Calculated properties

Formula & Space group & Theory & Remark & Result \\
\hline
FeLaMnSi$_2$ & F222 & PBEsol+DMFT & - & largest lasting moment of a d shell in the paramagnet 2.044 μB; largest instantaneous moment of a d shell 2.648 μB \\
ordered Mg$_{0.2}$Cd$_{0.8}$S & R3m & DFT-PBEsol & doubtful & mean electronic relative permittivity 5.838; long-wavelength refractive index (mean over directions) 2.416 \\
K$_2$S$_3$SeSiSr & P1 & PET-MAD-S 1.6 (machine-learned potential) & - & lowest optical phonon at the zone centre (negative if imaginary) 56.62 cm⁻¹ \\
ScLaNi4 & F-43m & DFT (r2SCAN) & - & density 7.795 g/cm³; mean distance to the nearest neighbour 2.632 Å; lattice constant a 7.092 Å; mean distance from the Sc site to its 16 nearest neighbours 2.971 Å \\
O$_3$S$_3$SbScZn$_2$ & P1 & DFT-PBEsol & - & volume 15.4 Å³ per atom \\
Pt$_2$ScZn & Fmmm & DFT (r2SCAN) & - & lattice constant a 5.799 Å; lattice constant b 5.801 Å; lattice constant c 7.433 Å; density 13.30 g/cm³; mean distance to the nearest neighbour 2.767 Å; mean distance from Zn to its 12 nearest neighbours 2.812 Å \\
ordered Sr$_{0.5}$Ca$_{1.5}$MgSe$_3$ & C2 & DFT (r2SCAN) & - & density 4.027 g/cm³; mean distance to the nearest neighbour 2.841 Å; lattice constant a 7.209 Å; lattice constant b 12.37 Å; lattice constant c 7.205 Å; β of the conventional cell 110.4 ° \\
MgO$_6$PbTi$_2$ & Pmm2 & N12 & doubtful & electron effective mass 1.07 electron masses \\